{"compound": "Si(NH2)3(OSiF3) + H2O → Si(OH)(NH2)3 + SiF3(OH) (in water)", "system": "purely implicit solvation in pure water, undissociated molecules at 1 M", "method": "DLPNO-CCSD(T)/CBS//B3LYP-D4 plus ωB97M-V/SMD solvation", "remark": "checked against only a few measurements", "free energy of reaction ΔGr (T = 25 °C) [kJ/mol]": 10.5}
{"compound": "the aqueous reaction HF + Si(OSiH3)4 → SiF(OSiH3)3 + SiH3(OH)", "system": "undissociated molecules at 1 mol/L in pure water, no explicit solvent", "method": "LC-ωPBE-D3(BJ)/SMD//B3LYP-D4", "remark": "checked against only a few measurements; the continuum hydrates HF too weakly", "free energy of reaction ΔGr (T = 25 °C) [kJ/mol]": -19.9}
{"compound": "formation of Si(OH)(NHSiH3)2(OS(O)2(OH)) and SiH3(NH2) from H2SO4 and Si(OH)(NHSiH3)3 in water", "system": "purely implicit solvation in pure water, undissociated molecules at 1 M", "method": "r²SCAN-D4/SMD//B3LYP-D4", "remark": "checked against only a few measurements", "free energy of reaction ΔGr (T = 25 °C) [kJ/mol]": -56.5}
{"compound": "Si(NH2)3(NHCH3) + HF → CH3(NH2) + SiF(NH2)3 (in water)", "system": "purely implicit solvation in pure water, undissociated molecules at 1 M", "method": "ωB97M-V/SMD//B3LYP-D4", "remark": "checked against only a few measurements; the continuum hydrates HF too weakly", "free energy of reaction ΔGr (T = 25 °C) [kJ/mol]": -103.1, "ΔE_rxn (electronic) [kJ/mol]": -96.4}
{"compound": "aq. reaction forming Mo(O)2Cl(OH) plus Mo(O)2(OH)2 from HCl plus Mo(O)2(OH)(OMo(O)2(OH))", "system": "purely implicit solvation in pure water, undissociated molecules at 1 M", "method": "DLPNO-CCSD(T)/CBS//B3LYP-D4 plus ωB97M-V/SMD solvation", "remark": "checked against only a few measurements", "free energy of reaction ΔGr (T = 25 °C) [kJ/mol]": -7.6}
{"compound": "S(O)2(OH)(OOH) + Ge(OH)2(SiH3)2 → H2SO4 + Ge(OH)2(SiH3)(OSiH3) (in water)", "system": "purely implicit solvation in pure water, undissociated molecules at 1 M", "method": "r²SCAN-D4/SMD//B3LYP-D4", "remark": "checked against only a few measurements", "free energy of reaction ΔGr (T = 25 °C) [kJ/mol]": -463.4}
{"compound": "aqueous reaction H2O + H16Si10 (SMILES [SiH2]1[SiH]2[SiH2][SiH]3[SiH2][SiH]1[SiH2][SiH]([SiH2]2)[SiH2]3) → H16OSi10 (SMILES O[SiH]1[SiH]2[SiH2][SiH]3[SiH2][SiH]([SiH2]2)[SiH2][SiH]1[SiH2]3) + H2", "system": "purely implicit solvation in pure water, undissociated molecules at 1 M", "method": "ωB97M-V/C-PCM//B3LYP-D4", "remark": "checked against only a few measurements", "free energy of reaction ΔGr (T = 25 °C) [kJ/mol]": -51.5}
{"compound": "the aqueous reaction CH3C(O)OOH + SiH2(GeH3)2 → CH3COOH + SiH2(GeH3)(OGeH3)", "system": "undissociated molecules at 1 mol/L in pure water, no explicit solvent", "method": "LC-ωPBE-D3(BJ)/SMD//B3LYP-D4", "remark": "checked against only a few measurements", "free energy of reaction ΔGr (T = 25 °C) [kJ/mol]": -416.1}
{"compound": "H3PO4 + Te(GeH3)(GeH2OH) → P(O)(OH)2(OGeH2OH) + TeH(GeH3) (in water)", "system": "purely implicit solvation in pure water, undissociated molecules at 1 M", "method": "r²SCAN-D4/SMD//B3LYP-D4", "remark": "checked against only a few measurements", "free energy of reaction ΔGr (T = 25 °C) [kJ/mol]": 15.0}
{"compound": "formation of SiF(NH2)2(OP(O)(OH)2) and NH3 from SiF(NH2)3 and H3PO4 in water", "system": "purely implicit solvation in pure water, undissociated molecules at 1 M", "method": "r²SCAN-D4/SMD//B3LYP-D4", "remark": "checked against only a few measurements", "free energy of reaction ΔGr (T = 25 °C) [kJ/mol]": -55.9}
{"compound": "the aqueous reaction Br2 + In(OH)2(SbH2)(H2O) → SbH2Br + InBr(OH)2(H2O)", "system": "undissociated molecules at 1 mol/L in pure water, no explicit solvent", "method": "PBE0-D3(BJ)/SMD//B3LYP-D4", "remark": "checked against only a few measurements", "free energy of reaction ΔGr (T = 25 °C) [kJ/mol]": -229.4}
{"compound": "the aqueous reaction Si(OH)3(NH2) + H3PO4 → NH3 + Si(OH)3(OP(O)(OH)2)", "system": "undissociated molecules at 1 mol/L in pure water, no explicit solvent", "method": "ωB97M-V/SMD//B3LYP-D4", "remark": "checked against only a few measurements", "free energy of reaction ΔGr (T = 25 °C) [kJ/mol]": -37.0, "ΔE_rxn (electronic) [kJ/mol]": -47.6}
{"compound": "the aqueous reaction H2O2 + Si(GeH3)3(SiH2OH) → H2O + Si(GeH3)3(OSiH2OH)", "system": "undissociated molecules at 1 mol/L in pure water, no explicit solvent", "method": "ωB97M-V/SMD//B3LYP-D4", "remark": "checked against only a few measurements", "free energy of reaction ΔGr (T = 25 °C) [kJ/mol]": -503.6, "ΔE_rxn (electronic) [kJ/mol]": -519.6}
{"compound": "aqueous reaction CH3C(O)OOH + H14Si9 (SMILES [SiH2]1[SiH]2[SiH2][SiH]3[SiH2][SiH]1[SiH2][SiH]3[SiH2]2) → CH3COOH + H14OSi9 (SMILES O1[SiH2][SiH]2[SiH2][SiH]3[SiH2][SiH]1[SiH]([SiH2]2)[SiH2]3)", "system": "purely implicit solvation in pure water, undissociated molecules at 1 M", "method": "DLPNO-CCSD(T)/CBS//B3LYP-D4 plus ωB97M-V/SMD solvation", "remark": "checked against only a few measurements", "free energy of reaction ΔGr (T = 25 °C) [kJ/mol]": -477.5}
{"compound": "H2O2 + SiH3(GeH3) → H2O + GeH2(OH)(SiH3) (in water)", "system": "purely implicit solvation in pure water, undissociated molecules at 1 M", "method": "ωB97M-V/SMD//B3LYP-D4", "remark": "checked against only a few measurements", "free energy of reaction ΔGr (T = 25 °C) [kJ/mol]": -351.4, "ΔE_rxn (electronic) [kJ/mol]": -367.7}
{"compound": "Br2 + InCl2(AsH2)(H2O) → AsH2Br + InBrCl2(H2O) (in water)", "system": "purely implicit solvation in pure water, undissociated molecules at 1 M", "method": "ωB97M-V/SMD//B3LYP-D4", "remark": "checked against only a few measurements", "free energy of reaction ΔGr (T = 25 °C) [kJ/mol]": -188.9, "ΔE_rxn (electronic) [kJ/mol]": -188.9}
{"compound": "reaction of H2O with Si(OSiH3)3(OP(O)(OH)2) in aqueous solution to form Si(OH)(OSiH3)2(OP(O)(OH)2) and SiH3(OH)", "system": "purely implicit solvation in pure water, undissociated molecules at 1 M", "method": "ωB97M-V/SMD//B3LYP-D4", "remark": "checked against only a few measurements", "free energy of reaction ΔGr (T = 25 °C) [kJ/mol]": 1.2, "ΔE_rxn (electronic) [kJ/mol]": 19.6}
{"compound": "aqueous reaction Si(CH3)3(OSi(CH3)2(OSi(CH3)3)) + H2O → Si(OH)(CH3)3 + Si(CH3)3(OSi(OH)(CH3)2)", "system": "purely implicit solvation in pure water, undissociated molecules at 1 M", "method": "r²SCAN-D4/SMD//B3LYP-D4", "remark": "checked against only a few measurements", "free energy of reaction ΔGr (T = 25 °C) [kJ/mol]": 3.1}
{"compound": "aqueous reaction CH3COOH + Zn(OH)(OZn(OH)(H2O)2)(H2O)2 → Zn(OH)(OC(O)(CH3))(H2O)2 + Zn(OH)2(H2O)2", "system": "purely implicit solvation in pure water, undissociated molecules at 1 M", "method": "DLPNO-CCSD(T)/CBS//B3LYP-D4 plus ωB97M-V/SMD solvation", "remark": "checked against only a few measurements", "free energy of reaction ΔGr (T = 25 °C) [kJ/mol]": 6.8}
{"compound": "the aqueous reaction HOOCCOOH + Al(OH)2(OAl(OH)2(H2O))(H2O) → Al(OH)2(OC(O)(C(O)(OH)))(H2O) + Al(OH)3(H2O)", "system": "undissociated molecules at 1 mol/L in pure water, no explicit solvent", "method": "ωB97M-V/C-PCM//B3LYP-D4", "remark": "checked against only a few measurements", "free energy of reaction ΔGr (T = 25 °C) [kJ/mol]": 20.9}
{"compound": "aq. reaction forming Al(OH)3(H2O) plus Hf(OH)4 from H2O plus Hf(OH)3(OAl(OH)2(H2O))", "system": "purely implicit solvation in pure water, undissociated molecules at 1 M", "method": "PBE0-D3(BJ)/SMD//B3LYP-D4", "remark": "checked against only a few measurements", "free energy of reaction ΔGr (T = 25 °C) [kJ/mol]": 16.4}
{"compound": "aq. reaction forming Zr(OH)3(OOH) plus Zr(OH)4 from H2O2 plus Zr(OH)3(OZr(OH)3)", "system": "purely implicit solvation in pure water, undissociated molecules at 1 M", "method": "ωB97M-V/SMD//B3LYP-D4", "remark": "checked against only a few measurements", "free energy of reaction ΔGr (T = 25 °C) [kJ/mol]": 1.4, "ΔE_rxn (electronic) [kJ/mol]": 17.3}
{"compound": "aqueous reaction HOOCCOOH + Zn(OH)(OGa(OH)2(H2O))(H2O)2 → Ga(OH)2(OC(O)(C(O)(OH)))(H2O) + Zn(OH)2(H2O)2", "system": "purely implicit solvation in pure water, undissociated molecules at 1 M", "method": "DLPNO-CCSD(T)/CBS//B3LYP-D4 plus ωB97M-V/SMD solvation", "remark": "checked against only a few measurements", "free energy of reaction ΔGr (T = 25 °C) [kJ/mol]": 38.5}
{"compound": "conversion of V(O)(OH)2(OV(O)(OH)2) and H2O into 2 V(O)(OH)3 in water", "system": "purely implicit solvation in pure water, undissociated molecules at 1 M", "method": "PBE0-D3(BJ)/SMD//B3LYP-D4", "remark": "checked against only a few measurements", "free energy of reaction ΔGr (T = 25 °C) [kJ/mol]": 6.6}
{"compound": "formation of Si(OH)3(OS(O)2(OH)) and NH3 from Si(OH)3(NH2) and H2SO4 in water", "system": "purely implicit solvation in pure water, undissociated molecules at 1 M", "method": "ωB97M-V/SMD//B3LYP-D4", "remark": "checked against only a few measurements", "free energy of reaction ΔGr (T = 25 °C) [kJ/mol]": -30.0, "ΔE_rxn (electronic) [kJ/mol]": -39.6}
{"compound": "aqueous-phase reaction [Si(OH)3(BH3)]⁻ + HF → [BH4]⁻ + SiF(OH)3", "system": "purely implicit solvation in pure water, undissociated molecules at 1 M", "method": "LC-ωPBE-D3(BJ)/SMD//B3LYP-D4", "remark": "ωB97M-V favors borates' fluorination far too much, to judge by measurements; the continuum hydrates HF too weakly", "free energy of reaction ΔGr (T = 25 °C) [kJ/mol]": -135.6}
{"compound": "aqueous reaction CH3C(O)OOH + H16GeSi9 (SMILES [SiH2]1[SiH]2[SiH2][SiH]3[SiH2][SiH]1[SiH2][GeH]([SiH2]2)[SiH2]3) → CH3COOH + H16GeOSi9 (SMILES [O]1[SiH2][SiH]2[SiH2][SiH]3[SiH2][SiH]([SiH2]2)[SiH2][GeH]1[SiH2]3)", "system": "purely implicit solvation in pure water, undissociated molecules at 1 M", "method": "r²SCAN-D4/SMD//B3LYP-D4", "remark": "checked against only a few measurements", "free energy of reaction ΔGr (T = 25 °C) [kJ/mol]": -380.3}
{"compound": "HCl + Si(NH2)4 → NH3 + SiCl(NH2)3 (in water)", "system": "purely implicit solvation in pure water, undissociated molecules at 1 M", "method": "r²SCAN-D4/SMD//B3LYP-D4", "remark": "checked against only a few measurements", "free energy of reaction ΔGr (T = 25 °C) [kJ/mol]": -58.8}
{"compound": "the aqueous reaction CH3C(O)OOH + Ge(SiH3)(OSiH3)3 → CH3COOH + Ge(OSiH3)4", "system": "undissociated molecules at 1 mol/L in pure water, no explicit solvent", "method": "r²SCAN-D4/SMD//B3LYP-D4", "remark": "checked against only a few measurements", "free energy of reaction ΔGr (T = 25 °C) [kJ/mol]": -419.9}
{"compound": "the aqueous reaction H2O + SiH(SiH3)3 → Si(OH)(SiH3)3 + H2", "system": "undissociated molecules at 1 mol/L in pure water, no explicit solvent", "method": "ωB97M-V/SMD//B3LYP-D4", "remark": "checked against only a few measurements", "free energy of reaction ΔGr (T = 25 °C) [kJ/mol]": -34.3, "ΔE_rxn (electronic) [kJ/mol]": -20.8}
{"compound": "CH3C(O)OOH + Si(OH)(SiH3)3 → CH3COOH + Si(OH)(SiH3)2(OSiH3) (in water)", "system": "purely implicit solvation in pure water, undissociated molecules at 1 M", "method": "PBE0-D3(BJ)/SMD//B3LYP-D4", "remark": "checked against only a few measurements", "free energy of reaction ΔGr (T = 25 °C) [kJ/mol]": -490.3}
{"compound": "the aqueous reaction H2O + GeH(GeH3)3 → H2 + Ge(OH)(GeH3)3", "system": "undissociated molecules at 1 mol/L in pure water, no explicit solvent", "method": "r²SCAN-D4/SMD//B3LYP-D4", "remark": "checked against only a few measurements", "free energy of reaction ΔGr (T = 25 °C) [kJ/mol]": 3.7}